Q: What does HSE06 on r2SCAN geometries give for an excess La atom in non-crystalline Zn2SiO4 (charge q = +3, E_F − E_VBM = E_g/2, mean of the per-cell minimum-energy sites) (remark: not checked against measurements; a learned potential made the glass)?
A: The solution energy (against a free La atom) is -11.27 eV.

Q: What does optB86b-vdW on r2SCAN geometries give for a Hf substitutional in W (space group Im-3m, cubic) (remark: not checked against measurements)?
A: The solution energy (against bulk Hf) is -0.27 eV.

Task: estimate the RPBE on rescaled r2SCAN geometries result for a S interstitial in TiSi2 (space group Fddd, orthorhombic) (lowest-energy site, S referenced to gas-phase S2) (remark: not checked against measurements; the lowest interstitial has a host atom off its site, which may take a high barrier to reach).
Answer: solution energy (without zero-point energy) 2.02 eV and solution energy (with zero-point energy from r2SCAN) 2.05 eV

Q: What does optB86b-vdW on r2SCAN geometries give for La on the Ta site in TaSi2 (space group P6222, hexagonal) (remark: not checked against measurements)?
A: The solution energy (against bulk La and bulk Ta) is 3.70 eV.

Q: What does RPBE on r2SCAN geometries give for In on the Ru site in RuTi (space group Pm-3m, cubic) (remark: not checked against measurements)?
A: The solution energy (against bulk In and bulk Ru) is 2.28 eV.

Q: What does DFT (r2SCAN) give for one S atom captured by the N monovacancy in TaN (space group P-62m, hexagonal) (S coordinated by 5 Ta and 2 N, vacancy formation energy included, S referenced to S2 gas and removed N to elemental N) (remark: not checked against measurements)?
A: The solution energy (without zero-point energy) is 3.58 eV and the solution energy (with zero-point energy) is 3.64 eV.

Q: What does PBEsol on r2SCAN geometries give for Ca on Nb's site in Nb2N (space group P-31m) (remark: not checked against measurements)?
A: The solution energy (against bulk Ca and bulk Nb) is 1.60 eV.

Task: estimate the DD-PBE0 on r2SCAN geometries result for an extra Ir atom in amorphous MgSiO3 (charge -1, Fermi level at mid-gap, mean over cells' lowest sites) (remark: not checked against measurements; a learned potential made the glass).
Answer: solution energy (against a free Ir atom) -1.11 eV

Q: What does PBEsol on r2SCAN geometries give for a Mn substitutional in Ta (space group P42/mnm, tetragonal) (most stable of the symmetry-inequivalent sites) (remark: not checked against measurements)?
A: The solution energy (against bulk Mn) is -0.07 eV.

Q: What does DFT (r2SCAN) give for Ir on the C site in TiC (space group Fm-3m, cubic) (remark: not checked against measurements)?
A: The solution energy (against bulk Ir and diamond) is 5.84 eV.

Task: estimate the PBEsol on r2SCAN geometries result for Ni on the Nb site in Nb4N3 (space group I4/mmm, tetragonal) (most stable of the symmetry-inequivalent sites) (remark: not checked against measurements).
Answer: solution energy (against bulk Ni and bulk Nb) 2.63 eV

Task: estimate the PBEsol on rescaled r2SCAN geometries result for C trapped at a vacancy of Nb in NbSi2 (space group P6222) (C next to 4 Si, including the vacancy's formation, C taken from diamond, removed Nb referred to the pure element) (remark: not checked against measurements).
Answer: solution energy (without zero-point energy) 5.76 eV